Computed values

Compound & Symmetry & Case & Theory & Remark & Result \\
\hline
TiAg$_2$Al$_9$ & P4/mmm, tetragonal & Ga dopant on an Al site (site 4 of 4), 11.1% Ga doping & r²SCAN+D3(BJ)-ATM & - & density of states within about 0.4 eV of the Fermi level 0.390 states/eV per atom \\
HfIrCoAl & F$\bar{4}$3m, cubic & neutral Co antisite on the Hf site, supercell size: 32 atoms & DFT (r2SCAN) & - & density of states within about 0.4 eV of the Fermi level 0.322 states/eV per atom; spin polarisation near the Fermi level 43.88 %; net spin moment of the cell 13 μB; largest spin moment on one atom 2.339 μB \\
CoCuSn2 & P-6m2 & neutral Sn-on-Cu antisite, 32-atom cell & AM05 & - & density of states within about 0.4 eV of the Fermi level 0.722 states/eV per atom \\
BaMg$_2$AgZn & I4mm, tetragonal & Au dopant on an Ag site, on 1 of 9 sublattice sites & hybrid DFT (HSE06) & - & density of states within about 0.4 eV of the Fermi level 0.575 states/eV per atom \\
perovskite LaTiO$_3$ & Pnma, orthorhombic & - & rMS-RPBEl & doubtful & density of states within about 0.4 eV of the Fermi level 0.481 states/eV per atom \\
CaCu$_2$O$_3$ & Pmmn, orthorhombic & H dopant on an O site (4-fold site), 16.7% H doping & hybrid DFT (HSE06) & - & density of states within about 0.4 eV of the Fermi level 0.145 states/eV per atom \\
LaPrRh$_6$B$_4$ & P6/mmm, hexagonal & - & DFT (PBEsol) & - & density of states within about 0.4 eV of the Fermi level 0.969 states/eV per atom; spin polarisation near the Fermi level 57.04 %; largest spin moment on one atom 1.808 μB; energy of mixing from PrRh3B2 and LaRh3B2 in the P6/mmm structure 6.227 meV/atom \\
Ag$_4$SnSe$_5$ & I4/m, tetragonal & neutral Se antisite on the Ag site, supercell size: 40 atoms & optPBE-vdW & - & density of states within about 0.4 eV of the Fermi level 0.434 states/eV per atom \\
Pd$_5$Al$_2$ & C2/c, monoclinic & Ag dopant on a Pd site (12-fold site), on 1 of 20 sublattice sites & DFT (r2SCAN) & - & density of states within about 0.4 eV of the Fermi level 0.331 states/eV per atom \\
BaCaPtAl & R3m, rhombohedral & K dopant on a Ba site, on 1 of 7 sublattice sites & hybrid DFT (HSE06) & - & density of states within about 0.4 eV of the Fermi level 0.706 states/eV per atom \\
Sn3Si4 & C2/m & neutral Sn vacancy (site 3 of 3), 42-atom cell & DFT (PBEsol) & - & density of states within about 0.4 eV of the Fermi level 0.178 states/eV per atom \\
TaNb$_2$AlB$_8$ & P6/mmm, hexagonal & C dopant on a B site (site 2 of 2), on 1 of 32 sublattice sites & HSE03 & - & density of states within about 0.4 eV of the Fermi level 0.235 states/eV per atom \\
MnP-type WP & - & Cd dopant on a W site, on 1 of 16 sublattice sites & DFT (PBEsol) & - & density of states within about 0.4 eV of the Fermi level 0.465 states/eV per atom \\
Sr$_2$PdGe$_2$ & C2/m, monoclinic & neutral Sr vacancy defect (11-fold site), supercell size: 30 atoms & DFT (r2SCAN) & - & density of states within about 0.4 eV of the Fermi level 0.491 states/eV per atom \\
Ba$_4$BiTeO & P2$_1$/m, monoclinic & neutral Ba vacancy defect (14-fold site), supercell size: 28 atoms & DFT (PBEsol) & - & density of states within about 0.4 eV of the Fermi level 0.508 states/eV per atom \\
SrLaPt$_2$P$_2$ & P6$_3$/mmc, hexagonal & neutral La antisite on the Pt site, supercell size: 48 atoms & DFT (r2SCAN) & - & density of states within about 0.4 eV of the Fermi level 0.322 states/eV per atom \\
RhPt$_3$Al$_4$ & R3, rhombohedral & Pb dopant on an Al site (next to 6 Al, 5 Pt and 2 Rh), on 1 of 16 sublattice sites & MS0 & - & density of states within about 0.4 eV of the Fermi level 0.397 states/eV per atom \\
WMo$_2$Cr & P4/mmm, tetragonal & vanadium dopant on a Cr site, on 1 of 8 sublattice sites & DFT (r2SCAN) & - & density of states within about 0.4 eV of the Fermi level 0.588 states/eV per atom \\
Cu2NiGeS4 & Fmm2 & - & WC & - & density of states within about 0.4 eV of the Fermi level 0.642 states/eV per atom; spin polarisation near the Fermi level -6.19 % \\
Mg$_4$Rh$_3$Ni & R$\bar{3}$m, rhombohedral & Zn dopant on a Mg site (next to 3 Ni and 5 Rh), on 1 of 16 sublattice sites & rev-vdW-DF2 & - & density of states within about 0.4 eV of the Fermi level 0.675 states/eV per atom \\
ordered Zr$_{0.5}$Ti$_{0.5}$Zn$_2$ & F$\bar{4}$3m, cubic & Li dopant on a Zn site, on 1 of 16 sublattice sites & hybrid DFT (HSE06) & - & density of states within about 0.4 eV of the Fermi level 0.328 states/eV per atom; spin polarisation near the Fermi level 0.63 %; largest spin moment on one atom 1.663 μB \\
Ti$_5$Ge$_3$N & P6$_3$/mcm, hexagonal & neutral N antisite on the Ge site, supercell size: 36 atoms & DFT (r2SCAN) & - & density of states within about 0.4 eV of the Fermi level 0.572 states/eV per atom \\
TaPd$_9$Ga$_2$ & P4/mmm, tetragonal & Al dopant on a Ga site, on 1 of 8 sublattice sites & DFT (r2SCAN) & - & density of states within about 0.4 eV of the Fermi level 0.420 states/eV per atom \\
Sr$_2$LaCu$_9$ & C2/m, monoclinic & - & hybrid DFT (HSE06) & - & density of states within about 0.4 eV of the Fermi level 0.416 states/eV per atom \\